DFT results

We ran DFT (PBE) on Ta3CP2 [R32] and found that its energy of mixing ΔE_mix (reference states: TaP and TaC, both in space group P-6m2) is 178.7 meV atom⁻¹, its G_Hill is 106.3 GPa, its isotropic Young's modulus in the Voigt–Reuss–Hill (VRH) scheme is 274.7 GPa and its highest Gamma-point phonon wavenumber of the calculated cell is 413.1 cm-1.